Computed values

EuInCl3 (Cmcm, #63) by r²SCAN+rVV10 => mass per unit volume 4.20 g cm⁻³, energy relative to competing phases 84 meV per atom, cohesive energy Ec 3.84 eV atom⁻¹
cubic indium germanate, neutral point defect V_{O}, O-rich by DFT (r2SCAN) => E_form 4.4 eV
PtSeS (P3m1, #156) by r²SCAN+rVV10 => average volume per atom 20 A^3/atom
Ba2PtAu2 (C2/m, #12) by DFT (r2SCAN) => total magnetic moment per atom 0.0 Bohr magnetons per atom
Os2SiS3 (P-1) by r²SCAN+rVV10 => ΔEf -0.4 eV atom⁻¹
YAsS3 (Cmc21, #36) by hybrid DFT (HSE06) => calculated minimum direct energy gap 2.02 eV, calculated band gap with SOC 1.68 eV
Ge2As2O7 (P-1, #2) by DFT (r2SCAN) => ΔEf -1.5 eV atom⁻¹
Ag2CuAsSe4 (I-4) by r²SCAN+rVV10 => mass per unit volume 5.81 g cm⁻³, energy relative to competing phases 34 meV per atom, cohesive energy Ec 3.14 eV atom⁻¹